PbCr3(BO3)4 [R32] by r2SCAN+U -> ⟨q_Bader⟩(Pb) 1.68 e, ⟨q_Bader⟩(Cr) 1.98 e, ⟨q_Bader⟩(B) 2.42 e, ⟨q_Bader⟩(O) -1.44 e
BaMnUO6 [P312] by r2SCAN+U -> ⟨q_Bader⟩(Ba) 1.70 e, ⟨q_Bader⟩(Mn) 1.99 e, ⟨q_Bader⟩(U) 2.98 e, ⟨q_Bader⟩(O) -1.11 e
Sc3Cu4Ga7 [C2/m] by DFT-r2SCAN -> ⟨q_Bader⟩(Sc) 1.55 e, ⟨q_Bader⟩(Cu) -0.50 e, ⟨q_Bader⟩(Ga) -0.38 e
Sr3Zn4Si4 [Immm] by DFT-r2SCAN -> ⟨q_Bader⟩(Sr) 1.37 e, ⟨q_Bader⟩(Zn) -0.12 e, ⟨q_Bader⟩(Si) -0.91 e
Sc12MgAl3 [P4/mmm] by DFT-r2SCAN -> ⟨q_Bader⟩(Sc) 0.77 e, ⟨q_Bader⟩(Mg) -1.15 e, ⟨q_Bader⟩(Al) -2.40 e
Mg12RhZn6 [R-3] by DFT-r2SCAN -> ⟨q_Bader⟩(Mg) 1.32 e, ⟨q_Bader⟩(Rh) -2.79 e, ⟨q_Bader⟩(Zn) -2.18 e
ZrPd6Zn [P4/mmm] by DFT-r2SCAN -> ⟨q_Bader⟩(Zr) 1.82 e, ⟨q_Bader⟩(Pd) -0.39 e, ⟨q_Bader⟩(Zn) 0.52 e
BaSr3Mg2 [P4mm] by DFT-r2SCAN -> ⟨q_Bader⟩(Ba) 0.73 e, ⟨q_Bader⟩(Sr) 0.85 e, ⟨q_Bader⟩(Mg) -1.64 e
KAm2NbO6 [C2/m] by DFT-r2SCAN -> ⟨q_Bader⟩(K) 0.83 e, ⟨q_Bader⟩(Am) 2.10 e, ⟨q_Bader⟩(Nb) 2.70 e, ⟨q_Bader⟩(O) -1.29 e
Ca2ScPt3Ge4 [P-4m2] by DFT-r2SCAN -> ⟨q_Bader⟩(Ca) 1.44 e, ⟨q_Bader⟩(Sc) 1.55 e, ⟨q_Bader⟩(Pt) -1.31 e, ⟨q_Bader⟩(Ge) -0.12 e
MgAu2Zn [I-4m2] by DFT-r2SCAN -> ⟨q_Bader⟩(Mg) 1.63 e, ⟨q_Bader⟩(Au) -0.98 e, ⟨q_Bader⟩(Zn) 0.33 e
Mn3(P2O7)2 [P-1] by r2SCAN+U -> ⟨q_Bader⟩(Mn) 1.82 e, ⟨q_Bader⟩(P) 3.88 e, ⟨q_Bader⟩(O) -1.50 e
Cs6Au3H2Br [C2/m] by r2SCAN+rVV10 -> ⟨q_Bader⟩(Cs) 0.78 e, ⟨q_Bader⟩(Au) -0.78 e, ⟨q_Bader⟩(H) -0.76 e, ⟨q_Bader⟩(Br) -0.82 e
Ba3Nb16O23 [Cmmm] by DFT-r2SCAN -> ⟨q_Bader⟩(Ba) 1.62 e, ⟨q_Bader⟩(Nb) 1.58 e, ⟨q_Bader⟩(O) -1.31 e
NiRh4CuAl2 [P4/mmm] by DFT-r2SCAN -> ⟨q_Bader⟩(Ni) 0.28 e, ⟨q_Bader⟩(Rh) -1.12 e, ⟨q_Bader⟩(Cu) 0.18 e, ⟨q_Bader⟩(Al) 2.01 e
La2MnRh3Sb4 [P-4m2] by DFT-r2SCAN -> ⟨q_Bader⟩(La) 1.57 e, ⟨q_Bader⟩(Mn) 0.57 e, ⟨q_Bader⟩(Rh) -0.91 e, ⟨q_Bader⟩(Sb) -0.25 e